- Ca₄(SH)(OH)₇ [P3m1]: HSE computed VBM–CBM gap 5.19 eV
- Ti₁₆IrPt₁₅Ge₁₆ [I4̄3m]: r²SCAN bulk modulus B 169 GPa
- AgCu₂PtO₄ [Pnnm]: r²SCAN net spin moment 0.00 Bohr magnetons per atom
- Ta2N3 [P-4m2]: r2SCAN-L ρ 12.99 g/cm^3, density of states at the Fermi energy 0.21 per eV per atom